LaSi5 [Immm] by DFT (r2SCAN) → bulk modulus B0 83 GPa